Calculated properties

4H-SiC in P63mc, Be on C's site, 4H polytype, charge -1, spin 1/2, on the quasi-cubic site of C, about Cs symmetry, nucleus: Si with 3 C at 1.90 to 1.91 Å and 1 Be at 1.97 Å, 1.97 Å from the atom with the most spin, mean of 2 alike / PBEsol on HSE06 geometries (remark: the isotropic part lacks core polarization) / isotropic ²⁹Si hyperfine coupling a 19.4 MHz / axial ²⁹Si hyperfine coupling b (A∥ = a + 2b) 0.45 MHz
Si-I, (Ga_Si + Cr_i) complex, charge 0, spin 5/2, about C3v symmetry, nucleus: Si with 4 Si at 2.32 to 2.35 Å, 4.82 Å from the atom with the most spin, mean of 3 alike / r²SCAN on HSE06 geometries (remark: the isotropic part lacks core polarization) / isotropic ²⁹Si hyperfine coupling a -6.09 MHz / axial ²⁹Si hyperfine coupling b (A∥ = a + 2b) -0.38 MHz
α-quartz SiO2 in No. 154, (S_O + Zr_Si) complex, charge +3, spin 1/2, about C1 symmetry, nucleus: Si with 3 O at 1.59 Å and 1 S at 2.34 Å, 2.34 Å from the atom with the most spin / PBEsol on HSE06 geometries (remark: the isotropic part lacks core polarization) / isotropic ²⁹Si hyperfine coupling a 19.3 MHz / axial ²⁹Si hyperfine coupling b (A∥ = a + 2b) 0.54 MHz